Calculated properties

ZnMnTe2 [P-4m2] by r²SCAN+rVV10 → splitting between the top valence band and the next same-spin band 0.00 eV
Ba3LaRuIrO9 [P6_3mc, no. 186] by r²SCAN → splitting between the top valence band and the next same-spin band 0.00 eV